With HISS, we obtain for an As vacancy with added 2 F near the interface of Al2O3 on Ga-terminated GaAs(001) (1.7 Å into the GaAs from interface 1, the upper cation-terminated (001) face of GaAs against Al2O3) (remark: one site in one model; shallow levels aren't counted) an equilibrium trap charge state with the Fermi level at Ev of GaAs of 1 e and a most stable defect charge when the Fermi energy is at the bottom of the GaAs conduction band of -1 e.